Within DFT (r2SCAN), Zr2SnB2 (space group Cmmm, no. 65) is found to have a density of 6.82 g/cm³, a cohesive energy of 6.10 eV/atom and a states at Fermi level of 0.329 per eV per atom.
Within DFT (r2SCAN), Rh6BiSbAs3 (space group P-6m2, no. 187) is found to have a density of 10.80 g/cm³, an energy above competing phases of 78 meV/atom, a cohesive energy of 4.61 eV/atom and a states at Fermi level of 0.39 per eV per atom.
Experiment gives Tl4SiS4 (monoclinic) a density of 6.59 g/cm³ (calculated from lattice parameters, X-ray). Tl4SiS4 (space group I-4, no. 82) was studied in r²SCAN+rVV10, where its density equals 6.44 g/cm³ and its cohesive energy equals 3.49 eV/atom.
Within DFT (r2SCAN), LiSc2Os (space group Fm-3m, no. 225) is found to have a density of 6.91 g/cm³, an energy above competing phases of 4 meV/atom, a cohesive energy of 4.76 eV/atom and a states at Fermi level of 0.72 per eV per atom.
Sc2O2S (space group P-3m1, no. 164) was studied in DFT (r2SCAN), where its density equals 3.79 g/cm³ and its energy above competing phases equals 7 meV/atom.
Within r²SCAN+rVV10, H2OF3 (space group P2, no. 3) is found to have a density of 1.87 g/cm³, an energy above competing phases of 20 meV/atom and a cohesive energy of 2.84 eV/atom.
TlLaCd2Se4 (space group P-3m1, no. 164) was studied in r²SCAN+rVV10, where its density equals 6.08 g/cm³, its energy above competing phases equals 43 meV/atom and its cohesive energy equals 3.65 eV/atom.
Within DFT (r2SCAN), CaZn2Ge2 (space group I4/mmm, no. 139) is found to have a density of 5.47 g/cm³, an energy above competing phases of 23 meV/atom, a cohesive energy of 2.93 eV/atom and a states at Fermi level of 0.21 per eV per atom.